Calculated properties

When the Nb-Ni-Ru compound Nb2Ni3Ru3 (Pmmm) is calculated with r2SCAN meta-GGA, the magnetic moment is 0.07 μB/atom.
We ran r2SCAN meta-GGA on yttrium nickel selenide (Y5NiSe4) (I4/m) and found that its magnetic moment is 0.09 μB/atom.
We ran r2SCAN+U on potassium magnesium plutonium oxide (K4MgPu3O12) (Im-3m) and found that its magnetic moment is 0.30 μB/atom.
We ran r2SCAN+U+rVV10 on cesium thallium chromium chloride (Cs2TlCrCl6) (Fm-3m) and found that its magnetic moment is 0.00 μB/atom.
We ran r2SCAN+rVV10 on thallium protactinium chloride (Tl6PaCl12) (R-3) and found that its magnetic moment is 0.05 μB/atom.
When lanthanum aluminum germanide (La10Al4Ge11) (C2/m) is calculated with r2SCAN meta-GGA, the magnetic moment is 0.08 μB/atom.
When sodium neptunium chloride (NaNp2Cl8) (C2/m) is calculated with r2SCAN+U, the magnetic moment is 0.64 μB/atom.
When the Ti-Ni-Pt-Ga compound TiNiPtGa (I-4m2) is calculated with r2SCAN meta-GGA, the magnetic moment is 0.26 μB/atom.